Computed values

DFT (r2SCAN) run on LaRh3SnB [Cmcm] finished: EFG tensor eigenvalue Vzz for B = 0.63 ×10²¹ V/m², EFG asymmetry parameter η at the B site = 0.06, magnitude of e²qQ/h at the B site = 0.619 MHz, highest zero-field quadrupole resonance frequency of the B nuclei = 0.310 MHz
r2SCAN+rVV10 run on triclinic C10H18N8O14U [P-1] finished: EFG tensor eigenvalue Vzz for U = 106 ×10²¹ V/m², EFG asymmetry parameter η at the U site = 0.13
DFT (r2SCAN) run on tetragonal intermetallic NbV4W5 [P4/mmm] finished: EFG tensor eigenvalue Vzz for Nb = -0.02 ×10²¹ V/m²
DFT (r2SCAN) run on orthorhombic intermetallic SrPd3Sn [Imma] finished: EFG tensor eigenvalue Vzz for Sr = -0.58 ×10²¹ V/m², EFG asymmetry parameter η at the Sr site = 0.32, magnitude of e²qQ/h at the Sr site = 4.31 MHz, highest zero-field quadrupole resonance frequency of the Sr nuclei = 0.712 MHz, EFG tensor eigenvalue Vzz for Sn = -20.2 ×10²¹ V/m², EFG asymmetry parameter η at the Sn site = 0.24
DFT (r2SCAN) run on hexagonal intermetallic CeMgPt [P-62m] finished: EFG tensor eigenvalue Vzz for Mg = 0.78 ×10²¹ V/m², EFG asymmetry parameter η at the Mg site = 0.39, magnitude of e²qQ/h at the Mg site = 3.78 MHz, highest zero-field quadrupole resonance frequency of the Mg nuclei = 1.10 MHz
r2SCAN+rVV10 run on rhombohedral barium zirconium sulfide (Ba3Zr2S6) [R-3c] finished: EFG tensor eigenvalue Vzz for Ba = 4.77 ×10²¹ V/m², EFG asymmetry parameter η at the Ba site = 0.01, magnitude of e²qQ/h at the Ba site = 27.2 MHz, highest zero-field quadrupole resonance frequency of the Ba nuclei = 13.6 MHz, EFG tensor eigenvalue Vzz for S = -1.99 ×10²¹ V/m², EFG asymmetry parameter η at the S site = 0.54
DFT (r2SCAN) run on SrNiUSe3 [Cmcm] finished: EFG tensor eigenvalue Vzz for Sr = 2.83 ×10²¹ V/m², EFG asymmetry parameter η at the Sr site = 0.52, magnitude of e²qQ/h at the Sr site = 20.9 MHz, highest zero-field quadrupole resonance frequency of the Sr nuclei = 3.40 MHz, EFG tensor eigenvalue Vzz for Ni = -1.98 ×10²¹ V/m², EFG asymmetry parameter η at the Ni site = 0.03
DFT (r2SCAN) run on tetragonal lanthanum magnesium palladium phosphide (LaMgPd5P2) [P4/mmm] finished: EFG tensor eigenvalue Vzz for La = -4.75 ×10²¹ V/m², EFG asymmetry parameter η at the La site = 0.00, magnitude of e²qQ/h at the La site = 23.7 MHz, highest zero-field quadrupole resonance frequency of the La nuclei = 5.07 MHz, EFG tensor eigenvalue Vzz for Mg = 0.10 ×10²¹ V/m², EFG asymmetry parameter η at the Mg site = 0.00
r2SCAN+rVV10 run on orthorhombic intermetallic CaSnBi [Cmcm] finished: EFG tensor eigenvalue Vzz for Bi = -76.0 ×10²¹ V/m², EFG asymmetry parameter η at the Bi site = 0.94, magnitude of e²qQ/h at the Bi site = 775 MHz, highest zero-field quadrupole resonance frequency of the Bi nuclei = 120 MHz
r2SCAN+rVV10 run on EuMg5Sb4 [P-3m1] finished: EFG tensor eigenvalue Vzz for Eu = -0.44 ×10²¹ V/m², EFG asymmetry parameter η at the Eu site = 0.00, magnitude of e²qQ/h at the Eu site = 9.71 MHz, highest zero-field quadrupole resonance frequency of the Eu nuclei = 2.91 MHz
DFT (r2SCAN) run on Ce8TaS17 [C2/m] finished: EFG tensor eigenvalue Vzz for Ta = -9.30 ×10²¹ V/m², EFG asymmetry parameter η at the Ta site = 0.86, magnitude of e²qQ/h at the Ta site = 713 MHz, highest zero-field quadrupole resonance frequency of the Ta nuclei = 141 MHz
r2SCAN+rVV10 run on monoclinic barium scandium neptunium sulfide (Ba2ScNpS6) [P21/c] finished: EFG tensor eigenvalue Vzz for Ba = -3.79 ×10²¹ V/m², EFG asymmetry parameter η at the Ba site = 0.91, magnitude of e²qQ/h at the Ba site = 21.6 MHz, highest zero-field quadrupole resonance frequency of the Ba nuclei = 12.2 MHz, EFG tensor eigenvalue Vzz for Sc = -0.40 ×10²¹ V/m², EFG asymmetry parameter η at the Sc site = 0.05
DFT (r2SCAN) run on Fe5Sn [P-3m1] finished: EFG tensor eigenvalue Vzz for Sn = -1.84 ×10²¹ V/m², EFG asymmetry parameter η at the Sn site = 0.00
r2SCAN+rVV10 run on orthorhombic SrYAuTe2Se [Cmcm] finished: EFG tensor eigenvalue Vzz for Te = 25.4 ×10²¹ V/m², EFG asymmetry parameter η at the Te site = 0.04, EFG tensor eigenvalue Vzz for Se = -13.2 ×10²¹ V/m², EFG asymmetry parameter η at the Se site = 0.77
DFT (r2SCAN) run on tetragonal intermetallic Ti2Co2Au [P4/mbm] finished: EFG tensor eigenvalue Vzz for Ti = 3.04 ×10²¹ V/m², EFG asymmetry parameter η at the Ti site = 0.15, magnitude of e²qQ/h at the Ti site = 18.2 MHz, highest zero-field quadrupole resonance frequency of the Ti nuclei = 3.89 MHz, EFG tensor eigenvalue Vzz for Co = 5.29 ×10²¹ V/m², EFG asymmetry parameter η at the Co site = 0.02
DFT (r2SCAN) run on monoclinic SrTaO2N [Cc] finished: EFG tensor eigenvalue Vzz for Sr = 2.48 ×10²¹ V/m², EFG asymmetry parameter η at the Sr site = 0.89, magnitude of e²qQ/h at the Sr site = 18.3 MHz, highest zero-field quadrupole resonance frequency of the Sr nuclei = 2.84 MHz, EFG tensor eigenvalue Vzz for Ta = -12.5 ×10²¹ V/m², EFG asymmetry parameter η at the Ta site = 0.84
DFT (r2SCAN) run on tetragonal intermetallic RhAu8 [I4/mmm] finished: EFG tensor eigenvalue Vzz for Rh = 0.62 ×10²¹ V/m², EFG asymmetry parameter η at the Rh site = 0.00
DFT (r2SCAN) run on tetragonal intermetallic LaTiPt2Zn [I-4m2] finished: EFG tensor eigenvalue Vzz for La = 8.52 ×10²¹ V/m², EFG asymmetry parameter η at the La site = 0.00, magnitude of e²qQ/h at the La site = 42.4 MHz, highest zero-field quadrupole resonance frequency of the La nuclei = 9.09 MHz, EFG tensor eigenvalue Vzz for Ti = 0.92 ×10²¹ V/m², EFG asymmetry parameter η at the Ti site = 0.00
DFT (r2SCAN) run on cubic titanium arsenide (Ti4As3) [I-43d] finished: EFG tensor eigenvalue Vzz for Ti = 1.54 ×10²¹ V/m², EFG asymmetry parameter η at the Ti site = 0.00, magnitude of e²qQ/h at the Ti site = 9.20 MHz, highest zero-field quadrupole resonance frequency of the Ti nuclei = 1.97 MHz, EFG tensor eigenvalue Vzz for As = 5.34 ×10²¹ V/m², EFG asymmetry parameter η at the As site = 0.00
DFT (r2SCAN) run on orthorhombic thallium cadmium hafnium fluoride (TlCdHfF7) [Cmcm] finished: EFG tensor eigenvalue Vzz for Tl = -6.35 ×10²¹ V/m², EFG asymmetry parameter η at the Tl site = 0.68, EFG tensor eigenvalue Vzz for Cd = 4.10 ×10²¹ V/m², EFG asymmetry parameter η at the Cd site = 0.98, EFG tensor eigenvalue Vzz for Hf = -5.01 ×10²¹ V/m², EFG asymmetry parameter η at the Hf site = 0.19
DFT (r2SCAN) run on hexagonal strontium titanium germanide (SrTiGe3) [P63/mmc] finished: EFG tensor eigenvalue Vzz for Sr = 1.91 ×10²¹ V/m², EFG asymmetry parameter η at the Sr site = 0.00, magnitude of e²qQ/h at the Sr site = 14.1 MHz, highest zero-field quadrupole resonance frequency of the Sr nuclei = 2.34 MHz, EFG tensor eigenvalue Vzz for Ti = -1.80 ×10²¹ V/m², EFG asymmetry parameter η at the Ti site = 0.00
DFT (r2SCAN) run on rhombohedral intermetallic BaSr2Mg2Ga2 [R-3m] finished: EFG tensor eigenvalue Vzz for Ba = -3.44 ×10²¹ V/m², EFG asymmetry parameter η at the Ba site = 0.00, magnitude of e²qQ/h at the Ba site = 19.7 MHz, highest zero-field quadrupole resonance frequency of the Ba nuclei = 9.83 MHz, EFG tensor eigenvalue Vzz for Sr = 3.42 ×10²¹ V/m², EFG asymmetry parameter η at the Sr site = 0.00
DFT (r2SCAN) run on cubic francium rubidium yttrium fluoride (Fr2RbYF6) [Fm-3m] finished: EFG tensor eigenvalue Vzz for Fr = 0.00 ×10²¹ V/m², EFG tensor eigenvalue Vzz for Rb = 0.00 ×10²¹ V/m², EFG tensor eigenvalue Vzz for Y = 0.00 ×10²¹ V/m², EFG tensor eigenvalue Vzz for F = -0.26 ×10²¹ V/m², EFG asymmetry parameter η at the F site = 0.00
r2SCAN+rVV10 run on rhombohedral KGdPo2 [R-3m] finished: EFG tensor eigenvalue Vzz for K = -0.72 ×10²¹ V/m², EFG asymmetry parameter η at the K site = 0.01, magnitude of e²qQ/h at the K site = 1.05 MHz, highest zero-field quadrupole resonance frequency of the K nuclei = 0.523 MHz, EFG tensor eigenvalue Vzz for Gd = -0.044 ×10²¹ V/m², EFG asymmetry parameter η at the Gd site = 0.61
r2SCAN+rVV10 run on Ba2SiP4 [Pnma] finished: EFG tensor eigenvalue Vzz for Si = 1.09 ×10²¹ V/m², EFG asymmetry parameter η at the Si site = 0.78
DFT (r2SCAN) run on tetragonal intermetallic TaNi14Zn [P4/mmm] finished: EFG tensor eigenvalue Vzz for Ta = -7.06 ×10²¹ V/m², EFG asymmetry parameter η at the Ta site = 0.00, magnitude of e²qQ/h at the Ta site = 541 MHz, highest zero-field quadrupole resonance frequency of the Ta nuclei = 116 MHz, EFG tensor eigenvalue Vzz for Zn = 0.03 ×10²¹ V/m²
r2SCAN+rVV10 run on triclinic C24H32I6N4Pb [P-1] finished: EFG tensor eigenvalue Vzz for Pb = 9.71 ×10²¹ V/m², EFG asymmetry parameter η at the Pb site = 0.17
DFT (r2SCAN) run on BaRhZnGa2 [P4/mmm] finished: EFG tensor eigenvalue Vzz for Ba = 0.58 ×10²¹ V/m², EFG asymmetry parameter η at the Ba site = 0.00, magnitude of e²qQ/h at the Ba site = 3.29 MHz, highest zero-field quadrupole resonance frequency of the Ba nuclei = 1.64 MHz, EFG tensor eigenvalue Vzz for Rh = -1.03 ×10²¹ V/m², EFG asymmetry parameter η at the Rh site = 0.00
DFT (r2SCAN) run on cubic intermetallic Co7Pt [Fm-3m] finished: EFG tensor eigenvalue Vzz for Pt = 0.00 ×10²¹ V/m²
DFT (r2SCAN) run on Mg6RhAu2 [P-3m1] finished: EFG tensor eigenvalue Vzz for Rh = 1.21 ×10²¹ V/m², EFG asymmetry parameter η at the Rh site = 0.00
DFT (r2SCAN) run on tetragonal Zn2SiS4 [I-42m] finished: EFG tensor eigenvalue Vzz for Zn = 0.76 ×10²¹ V/m², EFG asymmetry parameter η at the Zn site = 0.00, magnitude of e²qQ/h at the Zn site = 2.23 MHz, highest zero-field quadrupole resonance frequency of the Zn nuclei = 0.669 MHz, EFG tensor eigenvalue Vzz for Si = 0.31 ×10²¹ V/m², EFG asymmetry parameter η at the Si site = 0.00
DFT (r2SCAN) run on tetragonal intermetallic IrAuZn2 [P4/mmm] finished: EFG tensor eigenvalue Vzz for Zn = 1.75 ×10²¹ V/m², EFG asymmetry parameter η at the Zn site = 0.00, magnitude of e²qQ/h at the Zn site = 5.16 MHz, highest zero-field quadrupole resonance frequency of the Zn nuclei = 1.55 MHz